Task: estimate the r2SCAN result for a tetragonal Pd6ZnSi(100) slab in I4/mmm, #139 (film 10.1 angstroms in thickness).
Answer: work function φ 4.88 eV

Task: estimate the optB86b-vdW result for the point defect Al_Co in cubic Laves phase TiCo2 (substituted fraction x = 1/16) (remark: doubtful: it includes the strain energy of another functional's geometry).
Answer: substitutional energy -0.44 eV

Task: estimate the HSE06 result for a tetragonal Mn2Ge(001) slab in I4/mmm, #139 (film 12.3 angstroms in thickness).
Answer: calculated energy gap 0.00 eV

Task: estimate the PET-OMat-S (machine-learned potential) result for rhombohedral SrIr2CuGa4 in R-3m, #166.
Answer: minimum optical phonon frequency ω_min at the Γ point (imaginary modes negative) 48.41 cm⁻¹

Q: What does HSE12s give for a tetragonal KHI2(100) slab in I4/mcm, #140 (film 7.9 angstroms in thickness)?
A: The calculated smallest valence-to-conduction band gap at the same k-point is 5.040 eV.

Q: What does r2SCAN give for a cubic PuSb(110) slab in Fm-3m, #225 (film 10.9 angstroms in thickness) (remark: doubtful: the cell isn't fully relaxed)?
A: The surface formation energy is 1.01 J/m².

Task: estimate the r2SCAN+rVV10 result for the point defect Ta_V in tetragonal VW2Si6 in I4/mmm, #139 (substituted fraction x = 1/4).
Answer: N(E) within ~0.4 eV of EF 0.226 states/eV per atom

Task: estimate the r2SCAN result for monoclinic Cd2Hg3STe4 in Cm, #8.
Answer: a-axis length 23.68 Å, unit-cell parameter b 4.560 Å, unit-cell edge length c 6.402 Å, volumetric mass density 6.830 g/cm³, nearest-neighbor distance averaged over all atoms 2.723 Å and ∠(a, c) of the conventional cell 105.6 deg

Q: What does rVV10 give for the neutral point defect Cu_Ni (site 2 of 4) in orthorhombic RhNi4CuAl6 in Amm2, #38 (supercell size: 24 atoms)?
A: The N(E) within ~0.4 eV of EF is 0.372 states/eV per atom.

Q: What does r2SCAN give for W substituting for Nb in TiNbV4 in F-43m (1 in 4)?
A: The substitutional energy is -0.26 eV.

Q: What does PBEsol+DMFT give for the point defect Ta_Al in monoclinic AlNbO4 in C2/m, #12 (substituted fraction x = 1/6)?
A: The maximum long-time d-shell magnetic moment in the paramagnetic phase is 0.777 μ_B and the highest instantaneous on-site magnetic moment of the d electrons is 1.508 μ_B.

Q: What does r2SCAN give for a sheet of TaSn3SSe7 in Pm (2 layers)?
A: The work function φ is 5.36 eV.